First-principles data

| Crystal | Case | Method | Remark | Result |
|---|---|---|---|---|
| amorphous InGaZnO4 (a-InGaZnO4) | In atom (neighbours O at 2.09, 2.10, 2.12, 2.13 and 2.22 Å; nearest metal Zn at 2.91 Å; 5.07 Å from the defect) at an O vacancy holding one H (charge 0; as H on metal; the missing O was bonded to 1 Ga and 2 Zn; nearest metals Ga at 1.9 Å, Zn at 1.9 Å, Zn at 2.2 Å, Zn at 3.4 Å and Ga at 3.8 Å) | DFT (r2SCAN) | a learned potential made the glass; it may ionize in a larger cell; this form is never the stable one in HSE06 | net s spin on the atom (in its PAW sphere) 0.008 electrons; net p spin on the atom (in its PAW sphere) 0.002 electrons; net d spin on the atom (in its PAW sphere) 0.001 electrons |
| amorphous multicomponent oxide with In, Ga and Zn cations in a mole ratio of 1:2:1 | O atom (neighbours Ga at 1.86 Å (which has 4 O), Ga at 1.92 Å (3 O), Ga at 1.93 Å (4 O); 2.87 Å from the defect) at an O vacancy holding one H (charge 0; as H on metal; the missing O was bonded to 1 In and 2 Ga; nearest metals Ga at 1.8 Å, Ga at 2.3 Å, Ga at 3.1 Å, In at 3.4 Å and Ga at 3.5 Å) | LAK on r2SCAN geometries | a learned potential made the glass; this form is never the stable one in HSE06 | net s spin on the atom (in its PAW sphere) 0.008 electrons; net p spin on the atom (in its PAW sphere) 0.051 electrons |
| non-crystalline Ga-Zn oxide of metal composition Ga:Zn = 1:1 | O atom (neighbours Ga at 1.87 Å (which has 4 O), Ga at 1.88 Å (3 O), Ga at 1.91 Å (4 O); 3.26 Å from the defect) at an O vacancy holding one H (charge 0; as H on metal; the missing O was bonded to 1 Ga and 2 Zn; nearest metals Zn at 1.6 Å, Ga at 1.9 Å, Zn at 1.9 Å, Ga at 3.3 Å and Ga at 3.4 Å) | DFT (r2SCAN) | a learned potential made the glass; this form is never the stable one in HSE06 | net s spin on the atom (in its PAW sphere) 0.013 electrons; net p spin on the atom (in its PAW sphere) 0.058 electrons |
| amorphous multicomponent oxide with In, Ga and Zn cations in a mole ratio of 4:2:3 | Zn atom (neighbours O at 1.92, 2.01 and 2.14 Å; nearest metal Zn at 2.68 Å; 3.04 Å from the defect) with the most spin in its sphere at an O vacancy holding one H (charge 0; as H on metal; the missing O was bonded to 3 In; nearest metals In at 2.0 Å, In at 2.0 Å, In at 2.3 Å, Zn at 2.8 Å and Zn at 3.0 Å) | HSE06 on r2SCAN geometries | a learned potential made the glass; it may ionize in a larger cell; this form is never the stable one in HSE06 | net s spin on the atom (in its PAW sphere) 0.118 electrons; net p spin on the atom (in its PAW sphere) 0.065 electrons; net d spin on the atom (in its PAW sphere) -0.004 electrons |
| amorphous multicomponent oxide with In, Ga and Zn cations in a mole ratio of 2:1:1 | O atom (neighbours Zn at 1.98 Å (which has 5 O), In at 2.07 Å (6 O), In at 2.08 Å (4 O); 2.6 Å from the defect) at an O vacancy with one H 3.4 Å away (charge 0; as H on metal; the missing O was bonded to 3 In and 1 Zn; the metals nearest to the vacant site are Ga at 1.7 Å, In at 1.8 Å, In at 2.3 Å, Zn at 2.9 Å and In at 3.6 Å) | DFT (r2SCAN) | a learned potential made the glass; this form is never the stable one in HSE06 | net s spin on the atom (in its PAW sphere) 0.006 electrons; net p spin on the atom (in its PAW sphere) 0.061 electrons |
| amorphous multicomponent oxide with In, Ga and Zn cations in a mole ratio of 2:1:2 | In atom (neighbours O at 2.11, 2.11, 2.12, 2.21 and 2.24 Å; nearest metal Ga at 2.97 Å; 4.84 Å from the defect) at an O vacancy with one H 3.3 Å away (charge 0; as H on metal; the missing O was bonded to 1 In, 1 Ga and 1 Zn; the metals nearest to the vacant site are In at 1.7 Å, Zn at 2.1 Å, In at 2.2 Å, Ga at 3.4 Å and In at 3.5 Å) | DFT (r2SCAN) | a learned potential made the glass; this form is never the stable one in HSE06 | net s spin on the atom (in its PAW sphere) 0.002 electrons; net p spin on the atom (in its PAW sphere) 0.001 electrons; net d spin on the atom (in its PAW sphere) 0.001 electrons |
| amorphous multicomponent oxide with In, Ga and Zn cations in a mole ratio of 1:1:2 | Ga atom (neighbours O at 1.82, 1.88 and 1.91 Å; nearest metal Zn at 2.89 Å; 4.85 Å from the defect) with the most spin in its sphere at an O vacancy (charge +1; the missing O was bonded to 2 Ga and 1 Zn; nearest metals Ga at 1.9 Å, Zn at 2.3 Å, Ga at 2.4 Å, Zn at 3.1 Å and Ga at 3.5 Å) | HSE06 on r2SCAN geometries | a learned potential made the glass; this form is never the stable one in HSE06 | net s spin on the atom (in its PAW sphere) 0.106 electrons; net p spin on the atom (in its PAW sphere) 0.094 electrons; net d spin on the atom (in its PAW sphere) 0.014 electrons |
| amorphous multicomponent oxide with In, Ga and Zn cations in a mole ratio of 1:3:6 | O atom (neighbours Zn at 2.06 Å (which has 4 O), Zn at 2.08 Å (5 O), In at 2.11 Å (5 O), In at 2.14 Å (4 O); 2.78 Å from the defect) at an O vacancy holding one H (charge 0; as H on metal; the missing O was bonded to 3 In and 1 Zn; nearest metals Zn at 2.3 Å, In at 2.3 Å, In at 2.3 Å, In at 2.6 Å and In at 3.0 Å) | DFT (r2SCAN) | a learned potential made the glass; it may ionize in a larger cell; this form is never the stable one in HSE06 | net s spin on the atom (in its PAW sphere) 0.006 electrons; net p spin on the atom (in its PAW sphere) 0.041 electrons |
| amorphous Ga-Zn oxide (Ga:Zn = 1:5) | H atom (neighbours Zn at 1.67 Å (which has 3 O), Zn at 1.74 Å (3 O); nearest O at 2.90 and 2.92 Å) at an O vacancy holding one H (charge 0; as H on metal; the missing O was bonded to 1 Ga and 2 Zn; nearest metals Zn at 1.8 Å, Zn at 2.1 Å, Zn at 2.7 Å, Ga at 2.7 Å and Zn at 2.8 Å) | LAK on r2SCAN geometries | a learned potential made the glass; this form is never the stable one in HSE06 | net s spin on the atom (in its PAW sphere) 0.002 electrons |
| amorphous In-Ga-Zn oxide (In:Ga:Zn = 3:1:2) | Ga atom (neighbours O at 1.86, 1.88, 1.94 and 2.30 Å; nearest metal Ga at 2.97 Å; 1.69 Å from the defect) with the most spin in its sphere at an O vacancy with one H 2.7 Å away (charge 0; as H on metal; the missing O was bonded to 1 In, 1 Ga and 2 Zn; the metals nearest to the vacant site are Ga at 1.7 Å, In at 2.0 Å, Zn at 2.8 Å, Zn at 3.0 Å and Zn at 3.0 Å) | HSE06 on r2SCAN geometries | a learned potential made the glass; it may ionize in a larger cell; this form is never the stable one in HSE06 | net s spin on the atom (in its PAW sphere) 0.099 electrons; net p spin on the atom (in its PAW sphere) 0.102 electrons; net d spin on the atom (in its PAW sphere) 0.010 electrons |
| non-crystalline In-Ga oxide of metal composition In:Ga = 1:5 | O atom (neighbours Ga at 1.80 Å (which has 4 O), Ga at 1.86 Å (5 O), In at 2.14 Å (4 O); 3.3 Å from the defect) at an O vacancy with one H 2.8 Å away (charge 0; as H on metal; the missing O was bonded to 1 In and 2 Ga; the metals nearest to the vacant site are Ga at 2.1 Å, In at 2.2 Å, Ga at 2.6 Å, In at 2.8 Å and Ga at 3.2 Å) | DFT (r2SCAN) | a learned potential made the glass; this form is never the stable one in HSE06 | net s spin on the atom (in its PAW sphere) 0.012 electrons; net p spin on the atom (in its PAW sphere) 0.066 electrons |
| amorphous multicomponent oxide with In, Ga and Zn cations in a mole ratio of 4:1:1 | O atom (neighbours Ga at 1.90 Å (which has 3 O), In at 2.12 Å (5 O), In at 2.47 Å (6 O); 3.36 Å from the defect) at an O vacancy holding one H (charge 0; as H on metal; the missing O was bonded to 3 In; nearest metals In at 1.9 Å, In at 2.3 Å, In at 2.8 Å, In at 3.1 Å and Ga at 3.1 Å) | HSE06 on r2SCAN geometries | a learned potential made the glass; the structure isn't a minimum in HSE06; this form is never the stable one in HSE06 | net s spin on the atom (in its PAW sphere) 0.008 electrons; net p spin on the atom (in its PAW sphere) 0.091 electrons |
| amorphous In-Ga-Zn oxide (In:Ga:Zn = 2:3:1) | O atom (neighbours Ga at 1.86 Å (which has 4 O), Ga at 1.91 Å (3 O), In at 2.13 Å (5 O); 2.89 Å from the defect) at an O vacancy holding one H (charge 0; as H on metal; the missing O was bonded to 1 In, 2 Ga and 1 Zn; nearest metals Ga at 1.8 Å, Ga at 2.2 Å, In at 2.4 Å, Zn at 2.9 Å and Ga at 3.6 Å) | HSE06 on r2SCAN geometries | a learned potential made the glass; it may ionize in a larger cell; this form is never the stable one in HSE06 | net s spin on the atom (in its PAW sphere) 0.009 electrons; net p spin on the atom (in its PAW sphere) 0.056 electrons |
| amorphous In-Zn oxide (In:Zn = 1:2) | H atom (neighbours Zn at 1.63 Å (which has 3 O), Zn at 1.75 Å (3 O); nearest O at 2.62 and 2.75 Å) at an O vacancy holding one H (charge 0; as H on metal; the missing O was bonded to 1 In and 3 Zn; nearest metals Zn at 2.0 Å, Zn at 2.3 Å, Zn at 2.3 Å, In at 2.4 Å and Zn at 2.7 Å) | LAK on r2SCAN geometries | a learned potential made the glass; it may ionize in a larger cell; this form is never the stable one in HSE06 | net s spin on the atom (in its PAW sphere) 0.007 electrons |
| amorphous Ga-Zn oxide (Ga:Zn = 1:2) | O atom (neighbours Ga at 1.88 Å (which has 4 O), Zn at 2.01 Å (3 O), Zn at 2.06 Å (4 O), Zn at 2.10 Å (4 O); 2.31 Å from the defect) at an O vacancy holding one H (charge 0; as H on metal; the missing O was bonded to 2 Ga and 1 Zn; nearest metals Zn at 1.6 Å, Ga at 2.0 Å, Ga at 2.6 Å, Ga at 3.2 Å and Zn at 3.2 Å) | DFT (r2SCAN) | a learned potential made the glass; it may ionize in a larger cell; this form is never the stable one in HSE06 | net s spin on the atom (in its PAW sphere) 0.008 electrons; net p spin on the atom (in its PAW sphere) 0.065 electrons |
| non-crystalline Ga-Zn oxide of metal composition Ga:Zn = 5:1 | Ga atom (neighbours O at 1.79, 1.84, 1.86 and 1.90 Å; nearest metal Ga at 3.00 Å; 4.54 Å from the defect) at an O vacancy holding one H (charge 0; as H on metal; the missing O was bonded to 2 Ga and 1 Zn; nearest metals Ga at 1.6 Å, Ga at 1.9 Å, Zn at 2.3 Å, Ga at 3.0 Å and Ga at 3.3 Å) | DFT (r2SCAN) | a learned potential made the glass; this form is never the stable one in HSE06 | net s spin on the atom (in its PAW sphere) 0.004 electrons; net p spin on the atom (in its PAW sphere) 0.004 electrons; net d spin on the atom (in its PAW sphere) 0.000 electrons |
| amorphous multicomponent oxide with In, Ga and Zn cations in a mole ratio of 1:4:1 | Ga atom (neighbours O at 1.84, 1.86 and 1.87 Å; nearest metal Zn at 2.92 Å; 1.92 Å from the defect) with the most spin in its sphere at an O vacancy holding one H (charge 0; as H on metal; the missing O was bonded to 1 In and 2 Ga; nearest metals Ga at 1.7 Å, Ga at 1.9 Å, In at 2.4 Å, Ga at 3.4 Å and Zn at 3.5 Å) | LAK on r2SCAN geometries | a learned potential made the glass; it may ionize in a larger cell; this form is never the stable one in HSE06 | net s spin on the atom (in its PAW sphere) 0.158 electrons; net p spin on the atom (in its PAW sphere) 0.123 electrons; net d spin on the atom (in its PAW sphere) 0.000 electrons |
| non-crystalline Ga-Zn oxide of metal composition Ga:Zn = 2:1 | O atom (neighbours Ga at 1.84 Å (which has 4 O), Ga at 1.94 Å (4 O), Zn at 2.08 Å (4 O); 2.67 Å from the defect) at an O vacancy holding two H (charge +1; as H2; the missing O was bonded to 2 Ga and 2 Zn; nearest metals Ga at 2.2 Å, Ga at 2.3 Å, Zn at 2.3 Å, Zn at 2.4 Å and Zn at 3.4 Å) | HSE06 on r2SCAN geometries | a learned potential made the glass; this form is never the stable one in HSE06 | net s spin on the atom (in its PAW sphere) 0.008 electrons; net p spin on the atom (in its PAW sphere) 0.039 electrons |
| amorphous Ga2O3 (a-Ga2O3) | Ga atom (neighbours O at 1.79, 1.86, 1.90 and 1.91 Å; nearest metal Ga at 3.10 Å; 6.5 Å from the defect) at an O vacancy holding one H (charge 0; as H on metal; the missing O was bonded to 3 Ga; nearest metals Ga at 1.5 Å, Ga at 2.0 Å, Ga at 3.0 Å, Ga at 3.2 Å and Ga at 3.3 Å) | HSE06 on r2SCAN geometries | a learned potential made the glass; this form is never the stable one in HSE06 | net s spin on the atom (in its PAW sphere) 0.009 electrons; net p spin on the atom (in its PAW sphere) 0.010 electrons; net d spin on the atom (in its PAW sphere) 0.001 electrons |
| amorphous multicomponent oxide with In, Ga and Zn cations in a mole ratio of 5:1:6 | Zn atom (neighbours O at 1.93, 1.96, 2.02 and 2.07 Å; nearest metal In at 2.86 Å; 4.72 Å from the defect) at an O vacancy with one H 2.4 Å away (charge 0; as H on metal; the missing O was bonded to 2 In and 2 Zn; the metals nearest to the vacant site are In at 1.8 Å, In at 2.0 Å, In at 2.5 Å, Zn at 2.5 Å and Zn at 2.8 Å) | LAK on r2SCAN geometries | a learned potential made the glass; it may ionize in a larger cell; this form is never the stable one in HSE06 | net s spin on the atom (in its PAW sphere) 0.003 electrons; net p spin on the atom (in its PAW sphere) 0.002 electrons; net d spin on the atom (in its PAW sphere) 0.002 electrons |
| non-crystalline In-Ga oxide of metal composition In:Ga = 3:1 | O atom (neighbours In at 2.03 Å (which has 4 O), In at 2.18 Å (5 O), In at 2.20 Å (5 O); 2.93 Å from the defect) at an O vacancy (charge +1; the missing O was bonded to 2 In and 1 Ga; nearest metals Ga at 1.7 Å, In at 2.3 Å, In at 2.4 Å, In at 3.1 Å and Ga at 3.5 Å) | HSE06 on r2SCAN geometries | a learned potential made the glass; this form is never the stable one in HSE06 | net s spin on the atom (in its PAW sphere) 0.005 electrons; net p spin on the atom (in its PAW sphere) 0.052 electrons |
| amorphous In-Zn oxide (In:Zn = 2:1) | In atom (neighbours O at 2.08, 2.08, 2.16 and 2.29 Å; H at 1.81 Å; nearest metal In at 2.99 Å; 1.81 Å from the defect) at an O vacancy with one H 2.7 Å away (charge 0; as H on metal; the missing O was bonded to 3 In; the metals nearest to the vacant site are In at 1.7 Å, Zn at 2.4 Å, In at 2.5 Å, Zn at 2.5 Å and Zn at 3.2 Å) | HSE06 on r2SCAN geometries | a learned potential made the glass; the structure isn't a minimum in HSE06; it may ionize in a larger cell; this form is never the stable one in HSE06 | net s spin on the atom (in its PAW sphere) -0.005 electrons; net p spin on the atom (in its PAW sphere) 0.003 electrons; net d spin on the atom (in its PAW sphere) 0.010 electrons |
| non-crystalline In-Zn oxide of metal composition In:Zn = 5:1 | In atom (neighbours O at 2.10, 2.15, 2.16 and 2.23 Å; H at 1.86 Å; nearest metal Zn at 3.10 Å; 1.86 Å from the defect) at an O vacancy holding one H (charge 0; as H on metal; the missing O was bonded to 3 In; nearest metals In at 2.1 Å, In at 2.1 Å, In at 2.2 Å, In at 3.1 Å and Zn at 3.5 Å) | DFT (r2SCAN) | a learned potential made the glass; the structure isn't a minimum in HSE06; it may ionize in a larger cell; this form is never the stable one in HSE06 | net s spin on the atom (in its PAW sphere) 0.008 electrons; net p spin on the atom (in its PAW sphere) 0.010 electrons; net d spin on the atom (in its PAW sphere) 0.002 electrons |
| amorphous multicomponent oxide with In, Ga and Zn cations in a mole ratio of 1:1:4 | Zn atom (neighbours O at 1.88, 1.92 and 2.03 Å; nearest metal Zn at 2.64 Å; 1.77 Å from the defect) at an O vacancy with one H 2.3 Å away (charge 0; as H on metal; the missing O was bonded to 1 In and 3 Zn; the metals nearest to the vacant site are Zn at 1.7 Å, Zn at 1.8 Å, Zn at 1.8 Å, In at 2.3 Å and Ga at 3.6 Å) | LAK on r2SCAN geometries | a learned potential made the glass; it may ionize in a larger cell; this form is never the stable one in HSE06 | net s spin on the atom (in its PAW sphere) 0.028 electrons; net p spin on the atom (in its PAW sphere) 0.048 electrons; net d spin on the atom (in its PAW sphere) 0.014 electrons |